MACE-MPA-0 (machine-learned potential) predicts that orthorhombic SrCdZn2In (Imm2, no. 44) has a lowest zone-center optical phonon frequency (negative if imaginary) of 52.85 cm-1.